Relaxed structures from a DFT study of these cases:
- a regular As-As bond with added F near the interface of Al2O3 on As-terminated GaAs(001)
- a regular As-As bond near the interface of Al2O3 on As-terminated GaAs(001)

They can include metastable forms and reference structures, such as a clean host or a free molecule. Learned potentials proposed many of the starting structures, and made any amorphous part.

A periodic cell (Al56As56FGa48H4O78, charge -1), relaxed in r2SCAN:
243
Lattice="11.3358 0 0 0 11.3358 0 -0.0883 -0.3394 31.3893" pbc="T T T"
As 9.629 3.498 0.059
As 3.638 3.544 0.272
As 1.119 6.544 0.267
As 7.544 7.323 0.32
As 0.874 0.42 0.39
H 0.053 5.488 0.507
As 10.322 10.04 0.558
As 4.86 10.169 0.753
As 6.568 0.604 0.929
Ga 8.581 5.3 1.41
Ga 11.168 2.533 1.624
Ga 2.707 5.287 1.692
Ga 5.383 2.695 1.757
Ga 0.038 8.087 1.809
Ga 5.903 8.195 1.885
Ga 2.759 11.038 1.892
Ga 8.581 10.955 2.087
As 7.078 3.987 3.005
As 4.242 6.754 3.047
As 9.85 6.695 3.125
As 1.322 3.865 3.154
As 1.448 9.496 3.248
As 4.131 1.183 3.288
As 9.944 1.178 3.296
As 7.152 9.552 3.458
Ga 5.657 5.343 4.496
Ga 8.419 2.588 4.577
Ga 11.281 5.309 4.562
Ga 2.877 8.085 4.616
Ga 0.012 10.985 4.63
Ga 2.72 2.561 4.685
Ga 8.559 8.058 4.721
Ga 5.613 11.054 4.666
As 7.063 1.133 6.023
As 9.864 3.938 6.026
As 4.24 3.965 5.992
As 1.41 6.694 5.996
As 7.038 6.693 6.041
As 4.225 9.571 6.032
As 1.385 1.065 6.073
As 9.953 9.56 6.051
Ga 5.636 2.54 7.428
Ga 11.278 2.489 7.442
Ga 0.035 8.137 7.437
Ga 5.655 8.164 7.442
Ga 8.495 11.004 7.421
Ga 2.826 5.33 7.454
Ga 8.465 5.316 7.476
Ga 2.818 10.985 7.475
As 4.248 1.098 8.84
As 1.393 3.893 8.837
As 9.917 6.747 8.835
As 7.082 9.583 8.836
As 9.891 1.07 8.868
As 7.054 3.905 8.881
As 4.236 6.761 8.864
As 1.412 9.548 8.873
Ga 2.813 2.487 10.271
Ga 8.477 2.488 10.293
Ga -0.022 5.313 10.255
Ga 5.658 5.353 10.283
Ga 2.824 8.153 10.311
Ga 8.505 8.159 10.257
Ga -0.026 10.955 10.274
Ga 5.683 11.03 10.253
As 4.262 9.618 11.648
As 1.404 1.034 11.652
As 7.103 1.062 11.716
As 4.229 3.939 11.664
As 9.873 3.942 11.681
As 1.396 6.696 11.688
As 7.115 6.741 11.69
As 9.884 9.554 11.705
Ga 11.275 2.449 13.004
Ga 5.716 8.23 13.028
Ga 5.689 2.557 13.053
Ga 2.812 5.302 13.148
Ga 11.271 8.071 13.091
Ga 2.85 10.998 13.109
Ga 8.491 5.337 13.205
Ga 8.508 10.973 13.188
As 4.282 1.173 14.437
As 1.377 3.758 14.436
As 4.323 6.83 14.419
As 1.398 9.479 14.413
As 9.957 1.088 14.514
As 7.05 3.897 14.588
As 7.064 9.531 14.587
As 9.934 6.717 14.662
Ga 11.25 5.015 15.937
Ga 5.544 5.339 15.928
Ga 2.848 8.148 15.867
Ga 0.142 10.973 15.861
Ga 5.667 11.11 15.87
Ga 8.485 2.435 16.015
Ga 2.85 2.482 15.975
Ga 8.565 8.227 16.122
As 1.994 6.054 16.958
As 9.618 10.148 17.134
As 3.717 10.161 17.113
As 1.892 0.579 17.33
As 3.832 4.355 17.339
As 7.022 1.023 17.496
As 10.019 3.584 17.454
As 7.038 6.712 17.481
H 5.911 2.096 17.652
F 1.436 3.496 18.44
H 1.622 6.36 18.38
Al 8.646 5.195 18.586
Al 10.033 9.812 19.414
Al 4.209 10.205 19.482
O 9.7 6.076 19.689
Al 6.355 7.349 19.715
O 10.868 8.287 19.952
O 5.02 8.671 20.007
O 5.308 0.219 20.076
O 2.736 1.815 20.148
Al 1.465 3.214 20.088
O 8.146 4.316 20.149
O 8.393 10.105 20.103
O 2.548 10.222 20.182
Al 7.247 0.092 20.283
O 2.185 7.381 20.298
O 5.451 3.184 20.404
Al 1.166 8.98 20.419
Al 1.467 0.496 20.49
O 8.228 1.569 20.548
O 0.225 1.878 20.466
O 5.098 6.201 20.451
O 0.053 10.585 20.455
Al 4.424 1.721 20.554
O 0.316 4.572 20.646
O 2.819 4.567 20.704
Al 3.903 7.49 20.715
Al 7.218 3.033 20.799
O 7.713 7.716 20.776
Al 9.87 4.725 20.926
Al 1.544 5.775 20.932
Al 9.564 7.382 20.909
Al 4.542 4.625 21.101
Al 9.984 1.629 21.25
Al 7.851 9.21 21.843
O 9.674 3.225 22.044
O 9.577 8.866 22.139
O 7.181 10.893 22.107
O 9.721 6.03 22.178
O 1.045 9.007 22.199
O 1.749 0.645 22.32
O 4.377 1.672 22.329
Al 10.909 10.081 22.379
O 10.121 0.37 22.475
O 3.764 7.7 22.452
O 6.979 2.903 22.582
O 1.33 6.342 22.598
O 4.801 4.505 22.835
Al 3.383 0.381 23.042
O 4.124 10.23 22.967
Al 2.081 7.895 23.063
O 6.673 8.501 23.147
Al 4.938 8.799 23.257
Al 5.394 2.64 23.411
Al 8.548 3.049 23.394
O 1.562 3.543 23.354
Al 1.379 1.875 23.62
Al 7.47 0.217 23.737
Al 1.33 5.131 23.893
Al 9.532 5.943 23.909
O 8.606 1.535 24.21
O 11.131 10.259 24.197
O 5.972 0.916 24.365
O 8.495 4.496 24.358
Al 10.017 0.389 24.486
O 2.751 1.097 24.529
O 8.727 7.397 24.456
O -0.057 1.716 24.596
Al 4.587 5.078 24.584
O 2.827 5.793 24.649
O 8.612 10.411 24.555
O 11.072 5.491 24.742
O 2.078 8.541 24.7
Al 6.76 7.661 24.806
O 4.958 3.335 24.945
O 4.953 8.251 24.941
O 6.278 5.929 25.008
Al 9.124 8.899 25.329
Al 0.767 9.541 25.422
Al 7.486 4.873 25.818
Al 3.521 8.976 25.806
Al 5.581 0.353 25.999
O 4.212 10.582 26.011
Al 2.818 0.544 26.214
Al -0.048 1.985 26.349
O 7.576 8.523 26.267
O 10.719 8.743 26.314
Al 2.778 6.052 26.447
O 10.265 0.527 26.531
O 4.164 5.024 26.517
Al 10.811 5.152 26.538
O 1.826 10.403 26.458
O 8.947 5.614 26.612
Al 4.733 3.373 26.718
O 4.446 1.517 26.847
O 1.67 1.89 26.829
O 6.956 0.051 26.941
O 10.614 3.47 26.973
O 6.56 3.819 26.963
O 1.168 5.604 26.981
O 3.197 7.708 27.01
Al 7.702 8.416 27.99
Al 11.105 8.695 28.121
Al 10.311 0.33 28.29
O 3.762 3.157 28.434
Al 8.808 5.668 28.38
O 7.406 6.755 28.505
Al 1.681 2.365 28.57
O 10.542 5.545 28.61
O 9.392 8.61 28.638
Al 6.925 0.147 28.653
Al 6.812 3.575 28.735
O 1.039 7.632 28.694
O 0.165 10.348 28.703
Al 4.429 1.411 28.75
O 11.18 1.777 28.785
Al 2.955 7.729 28.795
O 8.484 4.033 28.893
Al 1.048 5.746 28.898
O 5.126 -0.221 29.023
O 6.233 1.938 29
O 8.78 0.023 29.131
O 2.641 0.904 29.069
Al 10.522 3.535 29.061
O 2.914 5.907 29.075
O 1.042 3.91 29.159
O 7.086 9.538 29.235
O 4.83 7.797 29.333
O 5.67 4.869 29.405
O 2.935 9.445 29.408
Al 3.912 4.496 29.626
Al 1.736 10.758 29.555
Al 6.102 6.581 29.758
Al 4.758 9.56 29.756
Al 8.782 9.735 29.968
H 6.854 0.43 30.862

A periodic cell (Al56As56FGa48H4O78, net moment 1 μB), relaxed in r2SCAN:
243
Lattice="11.3358 0 0 0 11.3358 0 -0.0883 -0.3394 31.3893" pbc="T T T"
As 9.625 3.488 0.058
As 3.635 3.533 0.275
As 1.119 6.537 0.265
As 7.545 7.32 0.317
As 0.872 0.414 0.384
H 0.056 5.481 0.517
As 10.318 10.036 0.554
As 4.86 10.164 0.757
As 6.57 0.6 0.925
Ga 8.584 5.297 1.402
Ga 11.173 2.526 1.615
Ga 2.711 5.284 1.689
Ga 5.388 2.69 1.751
Ga 0.039 8.087 1.8
Ga 5.909 8.193 1.883
Ga 2.76 11.037 1.885
Ga 8.583 10.953 2.082
As 7.084 3.984 2.999
As 4.248 6.75 3.043
As 1.326 3.862 3.15
As 9.855 6.692 3.118
As 1.453 9.494 3.241
As 4.135 1.18 3.282
As 9.95 1.175 3.291
As 7.158 9.551 3.456
Ga 5.666 5.341 4.486
Ga 8.427 2.588 4.566
Ga 11.288 5.309 4.551
Ga 2.884 8.085 4.605
Ga 0.021 10.984 4.62
Ga 2.729 2.562 4.675
Ga 8.569 8.056 4.711
Ga 5.619 11.054 4.656
As 7.072 1.133 6.015
As 9.872 3.938 6.018
As 4.25 3.965 5.986
As 1.419 6.695 5.989
As 7.049 6.692 6.034
As 4.232 9.572 6.025
As 9.965 9.557 6.044
As 1.395 1.066 6.065
Ga 5.648 2.542 7.416
Ga 11.291 2.494 7.425
Ga 2.838 5.334 7.438
Ga 0.05 8.137 7.426
Ga 5.667 8.166 7.425
Ga 8.507 11.006 7.4
Ga 8.477 5.318 7.462
Ga 2.829 10.989 7.461
As 4.26 1.103 8.833
As 1.407 3.898 8.827
As 9.933 6.744 8.83
As 7.097 9.586 8.821
As 9.905 1.071 8.851
As 7.067 3.907 8.873
As 4.25 6.763 8.853
As 1.427 9.552 8.866
Ga -0.002 5.313 10.246
Ga 8.518 8.161 10.232
Ga 5.704 11.035 10.23
Ga 2.829 2.498 10.255
Ga 8.496 2.489 10.268
Ga 5.671 5.357 10.266
Ga 2.846 8.16 10.293
Ga -0.011 10.966 10.251
As 1.419 1.042 11.638
As 4.294 9.622 11.635
As 7.12 1.072 11.702
As 4.246 3.947 11.658
As 9.895 3.929 11.676
As 1.418 6.706 11.678
As 7.136 6.744 11.674
As 9.897 9.561 11.683
Ga -0.027 2.454 13.005
Ga 5.713 2.567 13.037
Ga 5.741 8.226 13.011
Ga 2.836 5.32 13.134
Ga 11.288 8.089 13.059
Ga 2.886 11.018 13.069
Ga 8.505 5.326 13.17
Ga 8.523 10.974 13.152
As 4.297 1.189 14.419
As 1.396 3.783 14.432
As 4.348 6.849 14.414
As 1.437 9.493 14.37
As 9.941 1.094 14.513
As 7.066 3.913 14.58
As 9.957 6.712 14.616
As 7.066 9.572 14.58
Ga 0.242 11.075 15.771
Ga 2.893 2.526 15.947
Ga 11.275 5.043 15.934
Ga 5.58 5.371 15.924
Ga 2.882 8.187 15.852
Ga 5.646 11.129 15.875
Ga 8.486 2.458 16.007
Ga 8.496 8.147 16.027
As 2.022 6.102 16.942
As 10.003 9.764 17.082
As 3.727 10.173 17.147
As 1.932 0.622 17.314
As 3.858 4.4 17.33
As 10.025 3.608 17.441
As 7.064 0.995 17.471
As 7.075 6.723 17.502
H 6.026 2.096 17.7
F 1.453 3.599 18.349
H 1.676 6.426 18.367
Al 8.679 5.201 18.625
Al 10.003 9.836 19.474
Al 4.17 10.137 19.553
O 9.779 6.038 19.728
Al 6.389 7.427 19.738
Al 1.189 3.082 19.895
O 10.83 8.312 19.955
O 4.911 8.556 20.004
O 8.374 10.174 20.048
O 5.252 0.224 20.087
O 2.63 1.952 20.18
O 8.171 4.303 20.168
O 2.504 10.318 20.188
Al 7.182 0.088 20.332
O 2.097 7.492 20.269
O 0.072 1.796 20.355
O 5.435 3.189 20.421
Al 1.148 9.022 20.433
Al 1.428 0.497 20.529
O 8.168 1.564 20.546
O 0.024 10.595 20.462
Al 4.35 1.755 20.567
O 5.429 6.196 20.558
O 0.424 4.523 20.664
Al 3.853 7.151 20.689
O 7.787 7.781 20.742
Al 7.204 3.04 20.817
O 3.151 5.31 20.775
Al 1.519 5.875 20.945
Al 9.588 7.38 20.929
Al 9.898 4.701 20.969
Al 4.736 4.703 21.186
Al 9.891 1.585 21.259
Al 7.859 9.193 21.899
O 9.676 3.197 22.054
O 7.177 10.872 22.124
O 9.736 6.013 22.198
O 9.587 8.878 22.158
O 1.04 9.058 22.214
O 1.709 0.684 22.325
O 4.341 1.66 22.335
O 3.741 7.643 22.415
Al 10.901 10.093 22.43
O 10.084 0.361 22.488
O 6.977 2.874 22.594
O 1.253 6.391 22.622
O 4.855 4.454 22.898
O 4.091 10.2 22.924
Al 3.351 0.356 23.049
Al 2.082 7.924 23.049
O 6.661 8.468 23.118
Al 4.911 8.752 23.184
O 1.565 3.572 23.346
Al 5.382 2.605 23.441
Al 8.542 3.036 23.419
Al 1.373 1.908 23.648
Al 7.461 0.201 23.768
Al 1.323 5.156 23.902
Al 9.528 5.934 23.936
O 8.588 1.524 24.238
O 11.134 10.291 24.225
O 5.947 0.889 24.365
O 8.488 4.488 24.368
O 8.711 7.393 24.447
Al 10.006 0.394 24.549
O 2.73 1.081 24.534
O 11.26 1.744 24.609
Al 4.585 5.048 24.627
O 8.605 10.392 24.566
O 2.828 5.787 24.659
O 2.084 8.568 24.7
O 11.063 5.487 24.762
Al 6.744 7.643 24.795
O 4.952 8.231 24.891
O 4.93 3.292 24.977
O 6.271 5.913 25.025
Al 9.106 8.879 25.351
Al 0.766 9.551 25.445
Al 7.48 4.864 25.839
Al 3.551 8.928 25.778
Al 5.545 0.324 26.004
O 4.172 10.554 25.996
Al 2.788 0.54 26.23
O 7.552 8.503 26.266
O 10.709 8.732 26.314
Al -0.058 1.995 26.372
O 10.243 0.534 26.53
O 4.16 5.005 26.53
Al 2.773 6.032 26.463
O 1.756 10.451 26.503
Al 10.802 5.154 26.559
O 8.937 5.618 26.618
Al 4.72 3.347 26.744
O 1.666 1.919 26.827
O 6.929 0.021 26.932
O 4.422 1.486 26.861
O 10.588 3.473 26.99
O 6.552 3.803 26.973
O 1.163 5.591 26.991
O 3.202 7.694 27.003
Al 7.68 8.403 27.992
Al 11.09 8.681 28.126
Al 10.297 0.32 28.291
O 3.756 3.144 28.443
Al 8.798 5.669 28.389
O 7.387 6.743 28.507
Al 6.911 0.131 28.648
Al 1.675 2.364 28.575
O 10.534 5.55 28.61
O 9.375 8.593 28.633
Al 6.807 3.563 28.745
O 1.035 7.626 28.69
O 0.136 10.333 28.717
Al 4.416 1.393 28.763
O 11.172 1.768 28.769
Al 2.949 7.722 28.792
O 8.477 4.031 28.899
Al 1.041 5.739 28.908
O 5.115 -0.235 29.027
O 6.224 1.923 28.997
O 8.764 0.011 29.123
O 2.625 0.896 29.066
Al 10.509 3.528 29.06
O 2.909 5.897 29.07
O 1.029 3.903 29.167
O 7.074 9.528 29.235
O 4.819 7.787 29.337
O 5.663 4.856 29.414
O 2.926 9.436 29.408
Al 1.721 10.747 29.543
Al 3.905 4.488 29.632
Al 6.091 6.57 29.765
Al 4.746 9.549 29.762
Al 8.772 9.723 29.964
H 6.857 0.421 30.859

A periodic cell (Al56As56FGa48H4O78, net moment 1 μB), relaxed in r2SCAN:
243
Lattice="11.3358 0 0 0 11.3358 0 -0.0883 -0.3394 31.3893" pbc="T T T"
As 9.628 3.486 0.054
As 3.637 3.53 0.273
As 1.116 6.53 0.266
As 7.548 7.318 0.32
As 0.874 0.415 0.389
H 0.053 5.474 0.518
As 10.325 10.034 0.559
As 4.863 10.164 0.753
As 6.572 0.598 0.928
Ga 8.582 5.292 1.401
Ga 11.169 2.525 1.618
Ga 2.708 5.278 1.689
Ga 5.386 2.686 1.753
Ga 0.04 8.079 1.804
Ga 5.906 8.188 1.881
Ga 2.763 11.031 1.887
Ga 8.583 10.948 2.084
As 7.081 3.98 2.999
As 4.244 6.746 3.041
As 9.851 6.687 3.119
As 1.323 3.857 3.15
As 1.451 9.489 3.241
As 4.133 1.175 3.284
As 9.947 1.171 3.292
As 7.154 9.545 3.455
Ga 5.659 5.335 4.485
Ga 8.42 2.581 4.566
Ga 11.282 5.302 4.552
Ga 2.878 8.077 4.605
Ga 0.015 10.976 4.619
Ga 2.722 2.553 4.676
Ga 8.561 8.048 4.711
Ga 5.614 11.046 4.657
As 7.065 1.125 6.014
As 9.864 3.93 6.018
As 4.241 3.957 5.985
As 1.411 6.687 5.988
As 7.04 6.684 6.033
As 9.957 9.549 6.042
As 4.225 9.564 6.024
As 1.386 1.057 6.065
Ga 5.637 2.531 7.414
Ga 11.279 2.482 7.424
Ga 2.827 5.323 7.438
Ga 0.038 8.127 7.425
Ga 5.655 8.156 7.424
Ga 8.497 10.995 7.4
Ga 8.465 5.307 7.461
Ga 2.819 10.977 7.46
As 4.249 1.091 8.83
As 1.393 3.886 8.825
As 9.919 6.734 8.828
As 7.085 9.575 8.82
As 9.893 1.06 8.852
As 7.054 3.897 8.871
As 4.236 6.753 8.851
As 1.416 9.54 8.864
Ga -0.021 5.299 10.243
Ga 8.503 8.149 10.232
Ga -0.024 10.951 10.249
Ga 5.689 11.021 10.228
Ga 2.814 2.484 10.251
Ga 8.479 2.476 10.268
Ga 5.655 5.345 10.263
Ga 2.829 8.145 10.294
As 1.406 1.026 11.635
As 4.278 9.607 11.634
As 7.101 1.057 11.7
As 4.227 3.935 11.65
As 9.875 3.916 11.673
As 1.396 6.691 11.675
As 7.117 6.732 11.672
As 9.883 9.546 11.681
Ga 11.29 2.436 12.996
Ga 5.689 2.554 13.031
Ga 5.719 8.209 13.014
Ga 2.811 5.3 13.128
Ga 11.266 8.071 13.062
Ga 2.871 11.001 13.072
Ga 8.507 10.959 13.147
Ga 8.482 5.313 13.168
As 4.272 1.183 14.419
As 1.372 3.764 14.426
As 4.318 6.828 14.411
As 1.419 9.473 14.369
As 9.922 1.081 14.503
As 7.04 3.898 14.572
As 9.931 6.694 14.621
As 7.048 9.557 14.576
Ga 0.222 11.062 15.76
Ga 11.245 5.013 15.932
Ga 5.528 5.331 15.914
Ga 2.853 8.155 15.858
Ga 5.639 11.129 15.861
Ga 2.849 2.502 15.957
Ga 8.48 2.46 15.997
Ga 8.469 8.133 16.034
As 1.985 6.064 16.952
As 9.995 9.741 17.074
As 3.712 10.169 17.116
As 1.898 0.599 17.322
As 3.815 4.367 17.336
As 10.022 3.578 17.449
As 7.076 0.98 17.454
As 7.022 6.687 17.49
H 6.04 2.079 17.71
F 1.434 3.495 18.442
H 1.62 6.376 18.375
Al 8.654 5.189 18.594
Al 10.045 9.829 19.463
Al 4.217 10.215 19.493
O 9.697 6.085 19.691
Al 6.348 7.362 19.726
O 10.874 8.295 19.952
O 5.017 8.676 20.006
O 8.406 10.138 20.029
O 5.332 0.23 20.07
O 2.743 1.812 20.143
Al 1.469 3.22 20.093
O 8.151 4.317 20.15
O 2.552 10.232 20.182
Al 7.257 0.088 20.319
O 2.185 7.383 20.299
O 5.455 3.192 20.403
Al 1.177 8.984 20.43
O 0.064 10.597 20.449
Al 1.475 0.506 20.517
O 8.222 1.575 20.548
O 0.229 1.884 20.473
O 5.098 6.208 20.457
Al 4.431 1.727 20.563
O 0.313 4.579 20.643
O 2.82 4.568 20.704
Al 3.901 7.497 20.725
Al 7.219 3.041 20.812
O 7.712 7.741 20.776
Al 9.871 4.734 20.94
Al 1.545 5.776 20.942
Al 9.566 7.39 20.912
Al 4.543 4.63 21.112
Al 9.989 1.639 21.263
Al 7.837 9.179 21.904
O 9.671 3.233 22.05
O 9.578 8.883 22.123
O 7.207 10.874 22.111
O 9.715 6.042 22.184
O 1.044 9.01 22.204
O 1.755 0.649 22.332
O 4.381 1.678 22.332
Al 10.914 10.089 22.405
O 10.126 0.374 22.475
O 3.755 7.703 22.46
O 6.982 2.903 22.589
O 1.322 6.342 22.603
O 4.803 4.508 22.842
O 4.144 10.24 22.93
Al 3.392 0.384 23.053
Al 2.072 7.89 23.078
O 6.658 8.491 23.167
O 1.56 3.547 23.349
Al 4.92 8.801 23.278
Al 5.398 2.641 23.421
Al 8.55 3.052 23.409
Al 1.383 1.88 23.637
Al 7.48 0.216 23.75
Al 1.326 5.13 23.904
Al 9.527 5.949 23.922
O 8.613 1.534 24.216
O 11.14 10.271 24.209
O 5.978 0.916 24.361
O 8.489 4.502 24.363
Al 10.022 0.392 24.521
O 2.759 1.1 24.536
O 8.722 7.408 24.457
O -0.054 1.722 24.609
Al 4.582 5.078 24.596
O 8.617 10.404 24.558
O 11.067 5.494 24.747
O 2.823 5.797 24.652
O 2.072 8.543 24.707
Al 6.741 7.662 24.834
O 4.957 3.335 24.951
O 6.271 5.93 25.02
O 4.937 8.257 24.958
Al 9.115 8.895 25.354
Al 0.765 9.54 25.438
Al 7.482 4.875 25.83
Al 3.501 8.993 25.832
Al 5.589 0.361 26.003
O 4.222 10.59 26
Al 2.829 0.548 26.223
O 7.567 8.522 26.282
O 10.716 8.745 26.325
Al -0.045 1.986 26.369
O 10.268 0.519 26.527
O 4.159 5.023 26.518
Al 10.808 5.156 26.548
Al 2.775 6.056 26.454
O 1.853 10.388 26.461
O 8.942 5.62 26.615
Al 4.731 3.374 26.727
O 1.678 1.889 26.829
O 6.967 0.058 26.94
O 4.451 1.52 26.852
O 10.607 3.473 26.973
O 6.556 3.818 26.97
O 1.166 5.604 26.984
O 3.19 7.709 27.021
Al 7.695 8.41 28.006
Al 11.101 8.686 28.136
Al 10.311 0.322 28.291
O 3.751 3.154 28.438
Al 8.806 5.668 28.385
O 7.399 6.748 28.51
Al 1.695 2.368 28.57
O 10.541 5.546 28.607
O 9.387 8.605 28.646
Al 6.927 0.147 28.655
Al 6.813 3.572 28.742
O 1.038 7.628 28.706
O 0.168 10.343 28.7
Al 4.43 1.408 28.759
O 11.183 1.774 28.763
Al 2.954 7.725 28.806
O 8.484 4.03 28.893
Al 1.047 5.742 28.905
O 5.128 -0.226 29.017
O 6.232 1.936 29.006
O 8.782 0.018 29.132
O 2.643 0.899 29.068
Al 10.52 3.529 29.057
O 2.913 5.902 29.082
O 1.038 3.906 29.159
O 7.083 9.538 29.243
O 4.83 7.793 29.338
O 5.666 4.862 29.411
O 2.938 9.443 29.412
Al 3.908 4.491 29.634
Al 1.738 10.754 29.557
Al 6.098 6.573 29.765
Al 4.763 9.557 29.757
Al 8.78 9.734 29.976
H 6.858 0.424 30.862

A periodic cell (Al56As56FGa48H4O78, net moment 1 μB), relaxed in r2SCAN:
243
Lattice="11.3358 0 0 0 11.3358 0 -0.0883 -0.3394 31.3893" pbc="T T T"
As 9.634 3.466 0.06
As 3.647 3.512 0.272
As 1.137 6.523 0.275
As 7.564 7.315 0.299
As 0.891 0.406 0.382
H 0.074 5.469 0.538
As 10.346 10.024 0.547
As 4.881 10.156 0.74
As 6.593 0.59 0.913
Ga 8.607 5.291 1.397
Ga 11.194 2.522 1.616
Ga 5.413 2.682 1.742
Ga 2.735 5.272 1.689
Ga 0.066 8.078 1.805
Ga 5.931 8.187 1.873
Ga 2.788 11.028 1.878
Ga 8.61 10.945 2.073
As 7.109 3.976 2.992
As 4.277 6.74 3.034
As 1.352 3.852 3.147
As 9.878 6.685 3.114
As 1.482 9.486 3.237
As 4.165 1.17 3.273
As 9.976 1.164 3.286
As 7.184 9.542 3.444
Ga 5.693 5.332 4.482
Ga 11.315 5.301 4.547
Ga 8.456 2.579 4.561
Ga 2.915 8.075 4.598
Ga 0.049 10.974 4.615
Ga 5.651 11.046 4.648
Ga 2.759 2.552 4.667
Ga 8.594 8.05 4.705
As 7.104 1.122 6.008
As 9.905 3.927 6.012
As 4.28 3.953 5.98
As 1.449 6.683 5.981
As 7.078 6.683 6.025
As 9.992 9.548 6.037
As 4.267 9.561 6.014
As 1.429 1.054 6.053
Ga -0.007 2.481 7.415
Ga 5.682 2.531 7.409
Ga 2.869 5.322 7.434
Ga 0.079 8.127 7.417
Ga 5.702 8.158 7.419
Ga 2.866 10.979 7.448
Ga 8.54 10.997 7.401
Ga 8.51 5.31 7.452
As 4.301 1.084 8.824
As 9.948 1.062 8.843
As 1.443 3.88 8.822
As 9.963 6.736 8.819
As 4.286 6.753 8.842
As 1.464 9.543 8.845
As 7.132 9.573 8.821
As 7.104 3.898 8.859
Ga 2.877 2.481 10.246
Ga 0.023 5.297 10.228
Ga 8.556 8.152 10.237
Ga 0.031 10.947 10.24
Ga 5.739 11.02 10.235
Ga 8.541 2.487 10.254
Ga 5.716 5.352 10.254
Ga 2.881 8.155 10.273
As 1.462 1.027 11.626
As 4.303 3.931 11.642
As 1.45 6.696 11.639
As 4.322 9.601 11.635
As 7.182 1.057 11.682
As 9.915 3.938 11.672
As 7.168 6.734 11.677
As 9.947 9.549 11.678
Ga -0.009 2.432 12.965
Ga 5.809 2.578 13.014
Ga -0.013 8.049 13.044
Ga 5.779 8.221 13.022
Ga 2.878 5.32 13.079
Ga 2.906 10.99 13.07
Ga 8.531 5.333 13.2
Ga 8.583 10.974 13.153
As 4.406 1.157 14.368
As 1.414 3.805 14.36
As 4.386 6.792 14.408
As 1.461 9.444 14.368
As 10.025 1.085 14.504
As 7.124 3.888 14.632
As 9.98 6.73 14.641
As 7.152 9.531 14.557
Ga 3.035 2.64 15.767
Ga 2.926 8.135 15.819
Ga 0.148 10.89 15.807
Ga 5.817 11.134 15.844
Ga -0.044 5.039 15.894
Ga 5.595 5.338 15.965
Ga 8.612 2.439 16.06
Ga 8.624 8.239 16.119
As 2.164 0.56 16.856
As 2.017 6.066 16.947
As 3.886 10.113 17.05
As 9.652 10.166 17.162
As 3.808 4.355 17.372
As 7.091 1.059 17.517
As 10.166 3.623 17.494
As 7.078 6.724 17.488
H 5.98 2.138 17.622
H 1.622 6.359 18.372
Al 8.69 5.206 18.588
F 0.79 0.679 18.769
Al 9.998 9.875 19.476
Al 4.159 10.267 19.48
O 9.695 6.107 19.715
Al 6.34 7.402 19.709
O 10.848 8.333 19.961
O 4.995 8.734 19.995
O 5.238 0.298 20.074
O 8.148 4.315 20.133
O 8.337 10.142 20.115
O 2.482 10.295 20.113
Al 7.196 0.126 20.333
O 2.64 1.999 20.281
O 2.172 7.481 20.258
Al 1.316 0.6 20.42
O 5.416 3.251 20.44
O 5.076 6.261 20.438
Al 1.128 9.073 20.444
O 8.176 1.599 20.616
Al 4.356 1.803 20.581
O 11.27 10.62 20.612
O 0.301 4.639 20.664
Al 3.885 7.554 20.713
O 0.17 2.012 20.844
Al 7.185 3.081 20.843
O 2.794 4.69 20.819
Al 1.495 5.911 20.833
O 7.686 7.746 20.786
Al 9.543 7.425 20.928
Al 1.478 3.274 21
Al 9.831 4.756 20.957
Al 4.541 4.709 21.154
Al 9.886 1.67 21.397
Al 7.81 9.223 21.876
O 9.581 3.299 22.125
O 7.136 10.905 22.14
O 9.681 6.066 22.192
O 9.538 8.892 22.166
O 1.016 9.024 22.22
O 1.724 0.59 22.304
O 4.34 1.693 22.354
Al 10.869 10.12 22.419
O 3.726 7.706 22.453
O 10.011 0.39 22.589
O 6.934 2.925 22.625
O 1.288 6.358 22.55
O 1.473 3.452 22.941
O 4.792 4.562 22.87
O 4.113 10.235 22.94
Al 3.351 0.372 23.026
Al 2.038 7.898 23.058
O 6.638 8.504 23.177
Al 4.898 8.799 23.279
Al 5.382 2.586 23.469
Al 8.476 3.082 23.479
Al 1.3 1.788 23.575
Al 1.282 5.056 23.746
Al 7.468 0.226 23.769
Al 9.498 5.943 23.918
O 11.147 10.322 24.225
O 8.56 1.569 24.295
O 5.956 0.931 24.375
O 8.443 4.536 24.413
O 2.702 1.119 24.509
O 8.716 7.398 24.485
Al 9.986 0.416 24.559
O 11.255 1.801 24.62
Al 4.566 5.07 24.608
O 2.727 5.628 24.623
O 8.595 10.417 24.597
O 11.06 5.37 24.671
O 2.031 8.488 24.708
Al 6.705 7.671 24.839
O 4.9 3.327 24.962
O 4.89 8.243 24.954
O 6.246 5.944 25.055
Al 9.084 8.896 25.363
Al 0.743 9.524 25.427
Al 3.455 9 25.832
Al 7.465 4.919 25.881
Al 5.577 0.362 26.015
O 4.214 10.593 25.972
Al 2.82 0.549 26.199
O 7.532 8.523 26.286
O 10.695 8.746 26.32
Al -0.053 1.991 26.398
Al 2.704 6.036 26.413
O 1.87 10.357 26.427
O 10.266 0.523 26.527
O 4.121 5.044 26.512
Al 10.79 5.124 26.497
O 8.972 5.634 26.648
Al 4.698 3.388 26.739
O 4.431 1.517 26.849
O 1.674 1.881 26.827
O 6.959 0.062 26.943
O 10.59 3.471 26.989
O 6.524 3.835 26.979
O 1.101 5.621 26.987
O 3.144 7.686 26.996
Al 7.679 8.394 28.007
Al 11.086 8.679 28.134
Al 10.305 0.315 28.296
O 3.738 3.154 28.432
Al 8.815 5.66 28.428
O 7.388 6.728 28.5
Al 1.695 2.358 28.574
O 9.373 8.591 28.643
Al 6.919 0.14 28.659
Al 6.789 3.571 28.75
O 10.527 5.51 28.72
O 1.018 7.623 28.712
O 0.168 10.338 28.683
Al 4.421 1.399 28.756
O 11.181 1.77 28.752
Al 2.941 7.709 28.787
O 8.456 4.022 28.903
Al 1.023 5.74 28.927
O 5.119 -0.236 29.005
O 6.215 1.93 29.005
O 8.776 0 29.132
O 2.639 0.889 29.065
Al 10.527 3.538 29.089
O 2.89 5.896 29.082
O 1.051 3.894 29.162
O 7.07 9.527 29.242
O 4.822 7.78 29.316
O 5.641 4.858 29.417
O 2.936 9.43 29.392
Al 3.883 4.488 29.638
Al 1.737 10.741 29.553
Al 4.761 9.543 29.742
Al 6.087 6.563 29.759
Al 8.767 9.714 29.982
H 6.877 0.415 30.845
